DFT results

| Crystal | Space group | System | experiment | Theory | Result |
|---|---|---|---|---|---|
| antifluorite Rb2S | Fm-3m | - | - | B3PW91 | calculated energy band gap 3.51 eV |
| Ta₂Nb₂CN₃ | I4/mmm | (001) in-plane biaxial strain of +1.5% | - | GGA-PBEsol | average volume per atom 10.9 Å³ per atom |
| IrPdGe | P6₃/mmc | - | - | GGA-PBEsol | ρ_calc 14.34 g cm⁻³; mean nearest-neighbour distance 2.553 angstrom; length of lattice vector a 4.230 angstrom; lattice parameter c 5.549 angstrom; mean bond length between the Pd site and its 3 nearest neighbours 2.442 angstrom |
| CoNiSi | P3m1 | constrained to the PtNiSi lattice | - | GGA-PBE | ⟨ρλ⟩ (orientational average) 13.21 10⁻¹⁶ Ω m²; bulk resistivity × MFP, basal plane 12.68 10⁻¹⁶ Ω m²; ρλ along the c-axis 14.39 10⁻¹⁶ Ω m² |
| InBi₃Te₃ | R3m | (0001) in-plane biaxial strain of +1% | - | optB88-vdW | average volume per atom 35.5 Å³ per atom |
| CaAgCoAs₂ | I4̄m2 | - | - | GGA-PBE | magnetic moment per atom 0.00 μ_B/atom |
| BiSb3Te6 | R3m | -1.5% biaxial strain in the (0001) plane | - | CHGNet 0.3.0+D3(BJ) (machine-learned potential) | average volume per atom 31.9 Å³ per atom |
| Mn₃CuF₈ | P4̄2m | - | - | GGA-PBEsol | ρ_calc 4.651 g cm⁻³; mean nearest-neighbour distance 2.060 angstrom; length of lattice vector a 5.129 angstrom; lattice parameter c 5.162 angstrom; mean bond length between the Cu site and its 4 nearest neighbours 2.012 angstrom |
| BiIn₃O₆ | R3 | (112̄0) in-plane biaxial strain of +2.4%, no out-of-plane cell relaxation | - | GGA-PBE | mean nearest-neighbour distance 2.216 angstrom; distance from bismuth to the closest atom in its first coordination shell 2.355 angstrom; d_max from Bi to its first coordination shell 2.489 angstrom |
| HfZrZn₆ | I4mm | constrained to the HfZrAl₆ lattice | - | GGA-PBEsol | calculated energy band gap 0.00 eV |
| cubic BaTiO3 | Pm-3m | -4.5% biaxial strain in the (110) plane, other dimensions held | unstrained BaTiO3 (phase not stated): electron mass = 10 m_e (smallest effective mass, slightly oxygen-deficient) | GGA-PBE | electron effective mass m* 0.52 m_0 |
| Ti₂SiGe₃ | C2 | - | - | r²SCAN | average volume per atom 15.4 Å³ per atom |